Computed values

WCo₂Pt (100) (I4̄m2), 3.7-Å-thick slab / EAM (force field) / surface energy γ 2.45 J/m²
C40 VSi2 (P6222), (11-20) surface, 9.8 Å film / rev-vdW-DF2 (remark: doubtful: it includes the strain energy of another functional's geometry) / surface energy γ 2.47 J/m²
RhPt2Ge4 (C2/m), (010) surface, 8.4 Å film / r²SCAN / surface energy γ 1.31 J/m²
In₂GaP₂As (112̄0) (P3̄m1), 9.5-Å-thick slab / r²SCAN / surface energy γ 0.41 J/m²
YScGe2 (Pmc21), (010) surface, 16.7 Å film / r2SCAN+D3(BJ)-ATM / surface energy γ 1.72 J/m²
Zr₅In₃ (110) (Fmmm), 5.1-Å-thick slab / r²SCAN / surface energy γ 1.39 J/m²
Y₄Ag (101) (I4/mmm), 6.9-Å-thick slab / WC (remark: doubtful: it includes the strain energy of another functional's geometry) / surface energy γ 1.14 J/m²
Zr2Al3 (Fdd2), (100) surface, 7.2 Å film / PET-OMat-S (machine-learned potential) / surface energy γ 1.70 J/m²
HfPd₅In₄ (110) (P4/mmm), 7.0-Å-thick slab / PET-OMat-S (machine-learned potential) / surface energy γ 0.85 J/m²
MoCoNi2Si5 (I-4m2), (100) surface, 3.8 Å film / vdW-DF2 (remark: doubtful: it includes the strain energy of another functional's geometry) / surface energy γ 1.10 J/m²
Ti2Ge (I4/mmm), (001) surface, 14.3 Å film / LDA (remark: doubtful: it includes the strain energy of another functional's geometry) / surface energy γ 1.74 J/m²
K₂AgAuS₂ (010) (C2/m), 9.5-Å-thick slab / HSE06 / surface energy γ 0.17 J/m²